DFT results

| crystal | system | method | remark | bond dissociation energy at 0 K [eV] |
|---|---|---|---|---|
| gas-phase dissociation SiCl2(OEt) → SiCl(OEt) + Cl | - | CCSD(T)//ωB97X-D3(BJ) | not checked against measurements | 2.63 |
| cleavage of the InO–H bond in gas-phase In(O)H | - | CCSD(T)//ωB97X-D3(BJ) | not checked against measurements | 2.59 |
| unimolecular gas-phase decomposition of GeCl3(NiPr2) to GeCl3 + NiPr2 | - | PBE0-D3(BJ)//ωB97X-D3(BJ) | not checked against measurements | 2.87 |
| the gas-phase dissociation Ir(C5Me5)(CO) → Ir(C5Me5) + CO | - | B2GP-PLYP-D3(BJ)//ωB97X-D3(BJ) | not checked against measurements; a ground state's spin is unsure | 3.08 |
| cleavage of the CHF2–Br bond in gas-phase CHF2Br | - | B2GP-PLYP-D3(BJ)//ωB97X-D3(BJ) | not checked against measurements | 2.84 |
| gas-phase dissociation MoCpBr → MoCp + Br | - | ωB97M-V//ωB97X-D3(BJ) | not checked against measurements | 4.61 |
| gas-phase dissociation InMe2(OSiH3) → InMe2 + SiH3O | - | PBE0-D3(BJ)//ωB97X-D3(BJ) | not checked against measurements | 4.11 |
| the gas-phase dissociation TiEtCl3 → TiEtCl2 + Cl | - | CCSD(T)//ωB97X-D3(BJ) | not checked against measurements; some of this molecule's thresholds have a large triples correction | 4.36 |
| gas-phase dissociation MoO(acac)2 → Mo(acac)2 + O | acac: acetylacetonato | r²SCAN-D4//ωB97X-D3(BJ) | not checked against measurements | 5.92 |
| the gas-phase dissociation Hf(NMe2)(OMe) → Hf(OMe) + NMe2 | - | PBE0-D3(BJ)//ωB97X-D3(BJ) | not checked against measurements | 3.76 |
| gas-phase dissociation SnCl2(NCMe) → SnCl2 + MeCN | NCMe: acetonitrile | ωB97M-V//ωB97X-D3(BJ) | not checked against measurements | 0.63 |
| cleavage of the Si(GeH3)Cl2–Cl bond in gas-phase Si(GeH3)Cl3 | - | PBE0-D3(BJ)//ωB97X-D3(BJ) | not checked against measurements | 4.49 |
| cleavage of the HfHCl–H bond in gas-phase HfH2Cl | - | ωB97M-V//ωB97X-D3(BJ) | not checked against measurements; spin-contaminated | 3.09 |
| the gas-phase dissociation Co(CO)2(NO)(PH3) → Co(CO)2(NO) + PH3 | - | ωB97M-V//ωB97X-D3(BJ) | not checked against measurements; spin-contaminated | 1.07 |
| the gas-phase dissociation RhO(OH)2 → RhO(OH) + OH | - | B2GP-PLYP-D3(BJ)//ωB97X-D3(BJ) | not checked against measurements | 3.12 |
| cleavage of the Ru(OH)–O bond in gas-phase RuO(OH) | - | B2GP-PLYP-D3(BJ)//ωB97X-D3(BJ) | not checked against measurements; a ground state's spin is unsure | 5.54 |
| cleavage of the SiCl3–F bond in gas-phase SiFCl3 | - | r²SCAN-D4//ωB97X-D3(BJ) | not checked against measurements | 6.43 |
| the gas-phase dissociation TiCl3(OCH2CF3) → TiCl2(OCH2CF3) + Cl | - | B2GP-PLYP-D3(BJ)//ωB97X-D3(BJ) | not checked against measurements | 4.08 |
| gas-phase dissociation AlMe(OMe)2 → AlMe(OMe) + OCH3 | - | B2GP-PLYP-D3(BJ)//ωB97X-D3(BJ) | not checked against measurements | 4.93 |
| unimolecular gas-phase decomposition of AgCl(N2) to AgCl + N2 | - | PBE0-D3(BJ)//ωB97X-D3(BJ) | not checked against measurements | 0.54 |
| unimolecular gas-phase decomposition of CoBr(CO) to CoBr + CO | - | CCSD(T)//ωB97X-D3(BJ) | not checked against measurements | 1.89 |
| gas-phase dissociation PdCp(allyl) → Pd(allyl) + Cp | - | PBE0-D3(BJ)//ωB97X-D3(BJ) | not checked against measurements | 3.11 |
| the gas-phase dissociation TeEtCl → TeEt + Cl | - | ωB97M-V//ωB97X-D3(BJ) | not checked against measurements | 2.66 |
| the gas-phase dissociation ZnCl2(CO) → ZnCl(CO) + Cl | - | r²SCAN-D4//ωB97X-D3(BJ) | not checked against measurements; a ligand is only loosely held, with no true bond | 4.46 |
| the gas-phase dissociation SiH2FI → SiH2I + F | - | r²SCAN-D4//ωB97X-D3(BJ) | not checked against measurements | 6.24 |
| gas-phase dissociation Mg(OH)(OEt) → Mg(OEt) + OH | - | PBE0-D3(BJ)//ωB97X-D3(BJ) | not checked against measurements | 4.38 |
| gas-phase dissociation WCpH2 → WH2 + Cp | - | ωB97M-V//ωB97X-D3(BJ) | not checked against measurements; a ground state's spin is unsure | 4.33 |
| gas-phase dissociation PO(OMe)2 → P(OMe)2 + O | - | r²SCAN-D4//ωB97X-D3(BJ) | not checked against measurements | 5.58 |
| gas-phase dissociation BMe(NMe3) → B(NMe3) + CH3 | - | CCSD(T)//ωB97X-D3(BJ) | not checked against measurements | 3.53 |
| cleavage of the PtF3–F bond in gas-phase PtF4 | - | PBE0-D3(BJ)//ωB97X-D3(BJ) | not checked against measurements | 3.06 |
| gas-phase dissociation Se(NH2)(NEtMe) → Se(NEtMe) + NH2 | - | CCSD(T)//ωB97X-D3(BJ) | not checked against measurements | 2.23 |
| cleavage of the RuO–I bond in gas-phase RuOI | - | CCSD(T)//ωB97X-D3(BJ) | not checked against measurements; some of this molecule's thresholds have a large triples correction; a ground state's spin is unsure | 2.51 |